When I4KNaTl2 [No. 10] is calculated with DFT-PBEsol, the V/N is 39.6 Å³/atom.
When IrMgTaZn [No. 216] is calculated with DFT-PBEsol, the Hill shear modulus is 62.63 GPa, the isotropic Young's modulus in the Voigt–Reuss–Hill (VRH) scheme is 168.2 GPa, the C11 is 213.6 GPa, the C12 is 160.2 GPa, the C44 is 109.5 GPa and the polycrystalline Poisson's ratio ν (Hill average) is 0.343.
We ran DFT-r2SCAN on Cd4Se5Sn [No. 139] and found that its density of electronic states g(E) within roughly 0.2 eV on either side of the Fermi level is 0.119 states/eV per atom.
We ran PBEsol+D3 on CdHg2ZnTe4 [Pmm2] and found that its lowest ω_opt(Γ) (< 0 if imaginary) is 13.24 1/cm.
We ran DFT-r2SCAN on CaFeS2O8 [C2/m] (remark: without LO-TO splitting) and found that its highest optical phonon frequency at Γ is 1228 1/cm.
We ran DFT-r2SCAN on CrTa3 [No. 123] ((100) in-plane biaxial strain of -2%) and found that its lowest ω_opt(Γ) (< 0 if imaginary) is 96.58 1/cm.
We ran DFT-r2SCAN on Cu2HgGeS2Te2 [Fmm2] (-0.8% biaxial strain in the (010) plane) and found that its density of electronic states g(E) within roughly 0.2 eV on either side of the Fermi level is 0.058 states/eV per atom, its total energy per atom referenced to zero strain is 1.065 meV/atom and its half-trace of the in-plane stress tensor (compression negative) is -0.900 GPa.
When ordered Al0.5In0.5N [No. 115] ([100] axis strained uniaxially by +2%) is calculated with optB88-vdW, the total energy per atom referenced to zero strain is 3.446 meV/atom and the longitudinal stress in uniaxial tension (+) or compression (−) is 4.151 GPa.
When Ba2H6Ru [No. 225] is calculated with RPA@r2SCAN, the formation energy per atom is -0.59 eV atom⁻¹.
We ran DFT-r2SCAN on Cu3Ni4Pd [No. 166] and found that its V/N is 11.5 Å³/atom.
When ordered Sn0.25Si0.75 [No. 156] (under 2 GPa) is calculated with DFT-r2SCAN, the V/N is 22.9 Å³/atom.
We ran PBEsol+D3(BJ) on AgCl3Na2 [No. 71] and found that its K_0 is 39 GPa.
We ran DFT-r2SCAN on O8Sn2TiV [No. 71] and found that its formation energy per atom is -2.39 eV atom⁻¹.
When PO2 [Im-3] is calculated with DFT (LDA) (remark: without LO-TO splitting), the highest optical phonon frequency at Γ is 1427 1/cm.
When Be2Cd3STe4 [No. 44] (under 2 GPa) is calculated with DFT-HSE06, the computed band-gap energy is 1.89 eV.
When At2Ca3I4 [No. 2] is calculated with PET-MAD-S 1.6+D3(BJ) (machine-learned potential), the Hill shear modulus is 7.48 GPa, the isotropic Young's modulus in the Voigt–Reuss–Hill (VRH) scheme is 18.72 GPa, the highest phonon frequency at q = 0 for the cell used in the calculation is 202.2 1/cm, the mixing energy relative to CaAt2 and CaI2 in the P-3m1 structure is 19.10 meV/atom and the polycrystalline Poisson's ratio ν (Hill average) is 0.252.
When ZrTiTe6 [Pm] is calculated with rev-vdW-DF2, the computed band-gap energy is 0.00 eV.
We ran r2SCAN+SOC on ordered TiSi0.25Ge0.75 [No. 8] (remark: doubtful: it includes the strain energy of another functional's geometry) and found that its mixing energy relative to TiSi and TiGe in the Cmcm structure is 8.632 meV/atom.
When Ge2W [No. 139] ([110] axis strained uniaxially by +0.5%) is calculated with DFT-r2SCAN (remark: without LO-TO splitting), the highest optical phonon frequency at Γ is 272 1/cm.
We ran r2SCAN+SOC on FeGa2S4 [P-42m] (remark: not the ground state) and found that its computed band-gap energy is 0.31 eV.
We ran HSE03+SOC on Al3Cu2Ir [No. 164] and found that its density of electronic states g(E) within roughly 0.2 eV on either side of the Fermi level is 0.226 states/eV per atom.
When HfTi2 [P-6m2] is calculated with DFT-r2SCAN, the density of electronic states g(E) within roughly 0.2 eV on either side of the Fermi level is 0.949 states/eV per atom, the average band velocity magnitude at E_F is 2.395 10⁵ m/s, the Drude ħω_p (rms average over x, y and z) is 3.202 eV, the unscreened plasma energy in the basal plane is 3.185 eV, the intraband plasma energy for polarisation parallel to the c axis is 3.234 eV and the orientationally averaged ρλ figure of merit is 14.92 10⁻¹⁶ Ω m².
We ran DFT (LDA) on Ge4HfV4W2Zr [No. 107] and found that its computed band-gap energy is 0.00 eV.
We ran DFT-r2SCAN on rhombohedral perovskite KNbO3 ((11-20) in-plane biaxial strain of +1.6%) and found that its total energy per atom referenced to zero strain is 4.480 meV/atom and its half-trace of the in-plane stress tensor (compression negative) is 3.629 GPa.
We ran PET-MAD-S 1.6 (machine-learned potential) on CdSiSr [No. 194] and found that its lowest ω_opt(Γ) (< 0 if imaginary) is 65.53 1/cm.
When P3Rh4Y [No. 123] (constrained to the CaRh4P3 lattice) is calculated with DFT-PBEsol, the bulk resistivity at room temperature is 28.4 uOhm cm.
We ran PET-OMat-S+D3(BJ) (machine-learned potential) on B4 MgSe (remark: without LO-TO splitting) and found that its highest optical phonon frequency at Γ is 297 1/cm.
We ran MACE-MPA-0 (machine-learned potential) on FeIr2Mg3 [No. 123] (remark: not the ground state) and found that its K_0 is 113 GPa.
When Al6As3GaP4 [No. 160] ((11-20) in-plane biaxial strain of +1%) is calculated with DFT-HSE06, the computed direct band gap is 2.386 eV.
When ordered YCl1.5I1.5 [No. 174] is calculated with DD-RSH-CAM, the computed band-gap energy is 4.10 eV.
When MgScTi [P4/nmm] (on the lattice of MgScZr) is calculated with DFT-PBEsol, the density of electronic states g(E) within roughly 0.2 eV on either side of the Fermi level is 1.472 states/eV per atom, the Drude ħω_p (rms average over x, y and z) is 3.266 eV, the unscreened plasma energy in the basal plane is 3.692 eV, the intraband plasma energy for polarisation parallel to the c axis is 2.175 eV, the orientationally averaged ρλ figure of merit is 13.48 10⁻¹⁶ Ω m² and the bulk resistivity × MFP, basal plane is 10.60 10⁻¹⁶ Ω m².
When F6RuSb [No. 148] is calculated with DFT-HSE06 (remark: doubtful: it relaxed to a cell whose proportions differ from the given one's by over 8%), the V/N is 16.7 Å³/atom.